LAK run on K2Na2Cd4Bi3As (I4mm) (remark: doubtful: it includes the strain energy of another functional's geometry) finished: ΔH_mix relative to KNaCd2Bi2 (P4mm) and KNaCd2As2 (P4mm) = 18.18 meV per atom